{"formula": "H4In3O8Tl", "sg": "P-1, #2", "case": "(10-1) surface plane", "xc": "r2SCAN+rVV10", "remark": "from the mean of two faces 0.3 eV apart; about 0.5 eV less on a face of like energy; the crystal distorts in a learned potential", "ionisation energy I at the semilocal level [eV]": 7.18, "semi-local DFT electron affinity (EA) [eV]": 5.38}
{"formula": "Li2S4SnZn", "sg": "I-4, #82", "case": "(102) surface plane", "xc": "r2SCAN+rVV10", "ionisation energy I at the semilocal level [eV]": 6.67, "semi-local DFT electron affinity (EA) [eV]": 4.01}